Simulation summary

Compound	Case	Method	Intrinsic atomic orbital partial charge on titanium [e]	Intrinsic atomic orbital (IAO) charge of the citrato ligand [e]	sum of IAO atomic charges over the OH ligand [e]	Average IAO charge per water ligand [e]	IAO charge on the most positive H [e]	Ti spin population
[Ti(C<sub>6</sub>H<sub>6</sub>O<sub>7</sub>)(OH)(H<sub>2</sub>O)<sub>2</sub>] (solvent: water)	distorted octahedral, doublet, ligand bound by 1 alcohol OH and 2 carboxyl O, protonated at carboxyl O and coordinated alcohol O; ligand, in any protonation state: citrate	ωB97M-V/SMD//B3LYP-D4 with no outer waters	1.35	-1.30	-0.42	0.18	0.441	0.98